DFT results

| compound | symmetry | functional | result |
|---|---|---|---|
| Sc6Ga2Al | P-62m | r2SCAN | mean Bader charge (Sc) 1.19 e; mean Bader charge (Ga) -2.26 e; mean Bader charge (Al) -2.63 e |
| Li3Nb2VO6 | C2/m | r²SCAN+U | quadrupole coupling size (V) 7.53 MHz; highest NQR line (V) 1.45 MHz |